| compound | case | method | remark | binding energy per atom relative to isolated adatoms (positive = bound) [eV] | excess energy per atom relative to the bulk metal [eV] | E<sub>bind</sub> per atom, free-atom reference (positive = stable) [eV] |
|---|---|---|---|---|---|---|
| a 6-atom Re cluster on β-Si3N4(10-10) with 4.5 NH2 and 4.5 NH per nm² | lowest form found, unreacted with the surface | DFT (PBEsol) | the same calculation in r2SCAN+rVV10 missed its lab check; may include a change of the surface itself | 5.11 | 3.00 | 5.78 |